First-principles data

formula & symmetry & theory & formation energy [eV/atom] \\
\hline
rhombohedral Al2GaIn2Sb5 & R3m & DFT (PBEsol) & -0.08 \\